## CH4/NbSi2(10-12) (Si-terminated, Si precoverage 15.6 nm⁻²), 1.53 nm² cell
rev-vdW-DF2 results
remark: an adsorbed state may be short-lived; the layer has a lower arrangement that the search missed; the layer is metastable
C-H bond length within the adsorbate: 1.10 Å

## surface-bound Ru(CH3NC(CH3)NCH2) on the aluminum/ruthenium-terminated (110) facet of RuAl
rev-vdW-DF2 results
C-H bond length within the adsorbate: 1.23 Å
longest C-N bond length within the adsorbate: 1.47 Å
C-C bond length within the adsorbate: 1.50 Å
Ru-N bond length within the adsorbate: 2.02 Å